Calculations on a surface Hf atom (bonded to 6 O, and to N of the adsorbate; 1.9 Å below the adsorbate-free surface's top heavy atom) beside intact adsorbed aniline on (-111)-oriented monoclinic HfO2 after surface hydroxylation (2.3 × 10¹⁴ terminal and 2.3 × 10¹⁴ bridging OH groups/cm²) (coverage 0.76 × 10¹⁴ cm⁻²) with HSE06 ΔSCF on r²SCAN+rVV10 geometries (remark: its lab check passed, but had no case like this; its calibration, in a metal, may not carry over; less sure for a transition metal in a compound) yield a Hf 4f7/2 BE (vs. E_vac of the adsorbate-free surface, one-point calibration to experiment) of 21.00 eV.